Q: What does GW (G0W0@HSE06) give for Cd3ZnTe4 (space group P3m1, No. 156)?
A: The theoretical bandgap energy is 1.9 eV.

Task: estimate the DFT-HSE06 result for MgZr3N (space group Pmmm, No. 47) (biaxially strained by -3.6% in the (100) plane).
Answer: V/N 18 Å3/atom

Q: What does DFT-HSE06 give for thortveitite-type indium germanate (shear strain of +1.2% between the [100] and [010] directions)?
A: The minimum optical phonon frequency ω_min at the Γ point (imaginary modes negative) is 43.49 cm-1.

Q: What does rVV10 give for PtAgC4N4 (space group Cmcm, No. 63) (fixed NiAgC4N4 cell)?
A: The minimum optical phonon frequency ω_min at the Γ point (imaginary modes negative) is -128.2 cm-1.

Task: estimate the mTASK result for BaCdOS (space group P6_3mc, No. 186) (remark: doubtful).
Answer: hole effective mass m_h* harmonically averaged over directions 2.799 m₀

Task: estimate the SevenNet-l3i5 (machine-learned potential) result for Cs2AgI (space group P4/mmm, No. 123).
Answer: incompressibility 11 GPa

Task: estimate the DFT-PBEsol result for ZrSi3CGe3 (space group Amm2, No. 38).
Answer: mass per unit volume 5.208 g/cm³, average nearest-neighbor distance ⟨d_NN⟩ 2.277 Å, cell length a 2.983 Å, unit cell dimension b 7.842 Å, c 11.05 Å and mean bond length between the Zr site and its 4 nearest neighbours 2.806 Å

Q: What does DFT-PBEsol give for ErSc3In2N6 (space group P3m1)?
A: The density of states within about 0.4 eV of the Fermi energy is 0.448 states/eV per atom, the degree of spin polarisation around E_F is -94.11 % and the maximum atom-resolved spin moment is 2.781 μB.

Task: estimate the LDA (VWN) result for NiB (space group Cmcm) (+4.5% shear strain between [010] and [100]).
Answer: density of states within about 0.2 eV of the Fermi energy 0.292 states/eV per atom and average v_F 4.462 10⁵ m/s

Task: estimate the GAM result for CaTlO6Br (space group P312, No. 149).
Answer: V/N 14 Å3/atom

Q: What does DFT-r2SCAN give for Mg2Hg2Se3Te (space group R3m, No. 160) (biaxially strained by +2% in the (11-20) plane)?
A: The cell length a is 4.435 Å, the c is 43.39 Å, the mass per unit volume is 5.597 g/cm³, the average nearest-neighbor distance ⟨d_NN⟩ is 2.649 Å, the smallest first-neighbour distance of selenium is 2.601 Å and the longest Se–X distance (X = first-shell neighbor) is 2.715 Å.

Task: estimate the PET-OMAD-S (machine-learned potential) result for Hg5STe4 (space group Imm2, No. 44) (remark: without LO-TO splitting).
Answer: maximum zone-center phonon frequency (no LO-TO splitting) 238 cm-1

Q: What does M05 give for Mg2Zn2S3Te (space group R3m, No. 160) (biaxially strained by +1.5% in the (0001) plane)?
A: The theoretical minimum vertical band gap is 2.244 eV.

Task: estimate the r2SCAN+SOC result for Rb2InBi (space group Cmcm, No. 63) (fixed Rb2AuBi cell).
Answer: density of states within about 0.2 eV of the Fermi energy 1.003 states/eV per atom

Task: estimate the DFT-PBEsol result for TiAu2 (space group I4/mmm, No. 139).
Answer: minimum optical phonon frequency ω_min at the Γ point (imaginary modes negative) 120.3 cm-1

Q: What does SevenNet-0 (machine-learned potential) give for In2HfN2 (space group R-3m) (remark: doubtful: it includes the strain energy of another functional's geometry)?
A: The heat of formation is -0.6 eV per atom.